Computed values

## low-density amorphous structure of InGaZnO4 at 5.53 grams per cubic centimetre, Zn atom (neighbours O at 1.89, 1.93, 1.94 and 2.19 Å; nearest metal Ga at 2.77 Å; 2.83 Å from the defect) at an O vacancy (charge +2; the missing O was bonded to 1 In, 2 Ga and 1 Zn; nearest metals Ga at 2.1 Å, Ga at 2.2 Å, In at 2.5 Å, Zn at 2.8 Å and Ga at 3.7 Å)
DFT (r2SCAN) results
remark: such values missed their lab check; a learned potential made the glass
nuclear quadrupole coupling constant C_Q of ⁶⁷Zn: 32.6 MHz
electric field gradient asymmetry parameter: 0.48

## amorphous oxide of In and Zn in the atomic ratio 1:2, Zn atom (bonded to 4 O; 3.93 Å from the defect) at interstitial H (charge +1; as a hydroxyl; nearest metals Zn at 2.4 Å, Zn at 2.6 Å, Zn at 2.6 Å, In at 2.7 Å and In at 2.8 Å)
LAK on r2SCAN geometries results
remark: such values missed their lab check; a learned potential made the glass
nuclear quadrupole coupling constant C_Q of ⁶⁷Zn: 25.6 MHz